Calculated properties

uncovered (110) face of tungsten, surface W atom (bonded to H and 10 W, and to Ta of the adsorbate; 0.1 Å above the adsorbate-free surface's top heavy atom) beside intact adsorbed Ta(NMe2)5, surface coverage 0.88 nm⁻² by RPBE ΔSCF on r²SCAN+rVV10 geometries (remark: its lab check passed, but had no case like this; partly dissociated, with a bond stretched by over 18%; at best metastable, as a reacted form is lower) => binding energy of the W 4f7/2 photoemission line (zero at the Fermi level, calibrated using one measured line) 31.21 eV, tungsten 4f7/2 core-electron binding energy shift (ΔCEBE) from the same level in the substrate -0.18 eV